DFT results

Within PBE0-D3(BJ)/SMD//B3LYP-D4, F⁻-induced Si–C bond rupture in Si(OH)<sub>3</sub>-CH<sub>2</sub>SiH<sub>3</sub> (a molecular model of SiC or SiCO) in aqueous media (1 further explicit water, etchant at 1 mol/L, associative path) (remark: this method missed its lab check; with so few waters the separated reactants lie too high, so the etchant seems too reactive) is found to have a Gibbs energy of the reactant complex relative to the separated reactants (25 °C) of -15.1 kJ/mol, a Gibbs energy of the first transition state relative to the separated reactants (Si-F forms, 25 °C) of 17.8 kJ/mol, a Gibbs energy of the intermediate relative to the separated reactants (adduct, 25 °C) of 8.0 kJ/mol, a Gibbs energy of the second transition state relative to the separated reactants (Si-C breaks and H transfer, 25 °C) of 92.5 kJ/mol and a Gibbs energy of the product complex relative to the separated reactants (25 °C) of -74.5 kJ/mol. Within LC-ωPBE-D3(BJ)/SMD//B3LYP-D4, the aqueous cleavage of the Ga-N bond of Ga(OH)2(H2O)-NHGa(OH)2(H2O) (a cluster model of GaN) by NH2OH (by its O) (3 further explicit waters, etchant at 1 mol/L, a path on which the metal first binds the new group) (remark: this method missed its lab check; includes the metal's uptake of water; the metal may hold too few waters; forms with a further bridge, which can be much lower, were left out) is found to have a Gibbs energy of the reactant complex relative to the separated reactants (25 °C) of -17.6 kJ/mol, a Gibbs energy of the first transition state relative to the separated reactants (Ga-O forms, 25 °C) of 30.4 kJ/mol, a Gibbs energy of the intermediate relative to the separated reactants (with the bond whole and a new group other than water on the metal, 25 °C) of -7.4 kJ/mol, a Gibbs energy of the second transition state relative to the separated reactants (Ga-N breaks, 25 °C) of 49.5 kJ/mol and a Gibbs energy of the product complex relative to the separated reactants (25 °C) of -28.0 kJ/mol. Within PBE0-D3(BJ)/SMD//B3LYP-D4, the aqueous cleavage of the Ge-Ge bond of GeHF2-GeH3 (a cluster model of germanium) by HF (3 further explicit waters, etchant at 1 mol/L, associative path) (remark: this method missed its lab check) is found to have a Gibbs energy of the reactant complex relative to the separated reactants (25 °C) of 28.3 kJ/mol, a Gibbs energy of the first intermediate relative to the separated reactants (adduct, 25 °C) of 26.2 kJ/mol, a Gibbs energy of the second intermediate relative to the separated reactants (with the bond broken and a new group on the center, 25 °C) of 158.3 kJ/mol and a Gibbs energy of the product complex relative to the separated reactants (25 °C) of 31.9 kJ/mol. the aqueous cleavage of the Si-C bond of Si(OH)3-CH2SiH3 (a cluster model of SiC or SiCO) by water (2 further explicit waters, in pure water, direct path with no adduct) was studied in PBE0-D3(BJ)/SMD//B3LYP-D4 (remark: this method missed its lab check), where its Gibbs energy of the reactant complex relative to the separated reactants (25 °C) equals 8.8 kJ/mol, its Gibbs energy of the transition state relative to the separated reactants (Si-O forms, Si-C breaks and H transfer, 25 °C) equals 182.5 kJ/mol and its Gibbs energy of the product complex relative to the separated reactants (25 °C) equals -65.9 kJ/mol. Within ωB97M-V/SMD//B3LYP-D4, the aqueous oxidation of the Si-Si bond of SiF-Si across the dimer of a nine-atom cage cut from Si(100) and capped with H (a cluster model of silicon) by peracetic acid (3 further explicit waters, etchant at 1 mol/L, multistep oxidation) (remark: this method missed its lab check) is found to have a Gibbs energy of the reactant complex relative to the separated reactants (25 °C) of 22.0 kJ/mol, a Gibbs energy of the first transition state relative to the separated reactants (Si-O forms and H transfer, 25 °C) of 65.3 kJ/mol, a Gibbs energy of the intermediate relative to the separated reactants (adduct, 25 °C) of 64.0 kJ/mol, a Gibbs energy of the second transition state relative to the separated reactants (Si-O forms, Si-Si breaks, O-O breaks and 2 H transfers, 25 °C) of 69.9 kJ/mol and a Gibbs energy of the product complex relative to the separated reactants (25 °C) of -491.5 kJ/mol. the Si–N bond-breaking reaction of SiF<sub>3</sub>-N(SiH<sub>3</sub>)<sub>2</sub> (a cluster representing silicon nitride) with HF and HCl in water (3 further explicit waters, etchant at 1 mol/L, its parts already together, associative path) was studied in LC-ωPBE-D3(BJ)/SMD//B3LYP-D4 (remark: this method missed its lab check), where its Gibbs energy of the reactant complex relative to the separated reactants (25 °C) equals 34.5 kJ/mol, its Gibbs energy of the first transition state relative to the separated reactants (Si-F forms, 25 °C) equals 45.9 kJ/mol, its Gibbs energy of the first intermediate relative to the separated reactants (adduct, 25 °C) equals 34.9 kJ/mol, its Gibbs energy of the second transition state relative to the separated reactants (H transfer, 25 °C) equals 37.4 kJ/mol, its Gibbs energy of the second intermediate relative to the separated reactants (adduct, 25 °C) equals 0.9 kJ/mol and its Gibbs energy of the third transition state relative to the separated reactants (Si-O forms and H transfer, 25 °C) equals 12.0 kJ/mol. the aqueous cleavage of the Ge-Si bond of GeH2(SiH3)-SiH3 (a cluster model of SiGe) by H2F3⁻ (3 further explicit waters, etchant at 1 mol/L, direct path with no adduct) was studied in LC-ωPBE-D3(BJ)/SMD//B3LYP-D4 (remark: this method missed its lab check), where its Gibbs energy of the reactant complex relative to the separated reactants (25 °C) equals 30.9 kJ/mol, its Gibbs energy of the transition state relative to the separated reactants (Ge-F forms, Ge-Si breaks and 2 H transfers, 25 °C) equals 181.5 kJ/mol and its Gibbs energy of the product complex relative to the separated reactants (25 °C) equals 32.8 kJ/mol. the SiH(OSiH<sub>3</sub>)<sub>2</sub>–OSiH<sub>3</sub> + OH⁻ reaction in water (Si–O cleavage, cluster model of HSQ) (3 further explicit waters, etchant at 1 mol/L, associative path) was studied in ωB97M-V/SMD//B3LYP-D4 (remark: this method missed its lab check), where its Gibbs energy of the reactant complex relative to the separated reactants (25 °C) equals 37.8 kJ/mol, its Gibbs energy of the first transition state relative to the separated reactants (Si-O forms and H transfer, 25 °C) equals 38.7 kJ/mol, its Gibbs energy of the intermediate relative to the separated reactants (adduct, 25 °C) equals 0.9 kJ/mol, its Gibbs energy of the second transition state relative to the separated reactants (Si-O breaks, 25 °C) equals 27.1 kJ/mol and its Gibbs energy of the product complex relative to the separated reactants (25 °C) equals -9.6 kJ/mol. the aqueous cleavage of the Si-Cl bond of Si(SiH3)3-Cl (a cluster model of silicon after a halogen's etch) by water (helped by F⁻) (3 further explicit waters, etchant at 1 mol/L, direct path with no adduct) was studied in PBE0-D3(BJ)/SMD//B3LYP-D4 (remark: this method missed its lab check), where its Gibbs energy of the reactant complex relative to the separated reactants (25 °C) equals 30.7 kJ/mol and its Gibbs energy of the product complex relative to the separated reactants (25 °C) equals -18.1 kJ/mol. Within DLPNO-CCSD(T)/CBS//B3LYP-D4 plus ωB97M-V/SMD solvation, the aqueous cleavage of the Si-O bond of Si(OH)2F-OSiH3 (a cluster model of SiO2) by OH⁻ (2 further explicit waters, etchant at 1 mol/L, associative path) (remark: this method missed its lab check) is found to have a Gibbs energy of the reactant complex relative to the separated reactants (25 °C) of -36.3 kJ/mol, a Gibbs energy of the first transition state relative to the separated reactants (Si-O forms, 25 °C) of 25.4 kJ/mol, a Gibbs energy of the intermediate relative to the separated reactants (adduct, 25 °C) of -38.2 kJ/mol, a Gibbs energy of the second transition state relative to the separated reactants (Si-O breaks, 25 °C) of -5.2 kJ/mol and a Gibbs energy of the product complex relative to the separated reactants (25 °C) of -30.1 kJ/mol. Within ωB97M-V/C-PCM//B3LYP-D4, the aqueous cleavage of the Si-Cl bond of Si(OSiH3)(OH)2-Cl (a cluster model of SiO2 with leftover Cl) by water (helped by HF) (3 further explicit waters, etchant at 1 mol/L, associative path) (remark: this method missed its lab check) is found to have a Gibbs energy of the reactant complex relative to the separated reactants (25 °C) of 21.5 kJ/mol, a Gibbs energy of the first transition state relative to the separated reactants (Si-O forms and H transfer, 25 °C) of 51.5 kJ/mol, a Gibbs energy of the intermediate relative to the separated reactants (adduct, 25 °C) of 30.7 kJ/mol, a Gibbs energy of the second transition state relative to the separated reactants (Si-Cl breaks and H transfer, 25 °C) of 31.6 kJ/mol and a Gibbs energy of the product complex relative to the separated reactants (25 °C) of -6.9 kJ/mol. HF-assisted hydrolysis of the Si–Ge bond in the SiGe cluster model SiH<sub>2</sub>(GeH<sub>3</sub>)-GeH<sub>3</sub> in aqueous solution (3 further explicit waters, etchant at 1 mol/L, direct path with no adduct) was studied in ωB97M-V/C-PCM//B3LYP-D4 (remark: this method missed its lab check), where its Gibbs energy of the reactant complex relative to the separated reactants (25 °C) equals 41.4 kJ/mol, its Gibbs energy of the first transition state relative to the separated reactants (Si-O forms, Si-Ge breaks and H transfer, 25 °C) equals 136.2 kJ/mol, its Gibbs energy of the intermediate relative to the separated reactants (with the bond broken and a new group on the center, 25 °C) equals 128.9 kJ/mol, its Gibbs energy of the second transition state relative to the separated reactants (4 H transfers, 25 °C) equals 128.1 kJ/mol and its Gibbs energy of the product complex relative to the separated reactants (25 °C) equals -15.5 kJ/mol.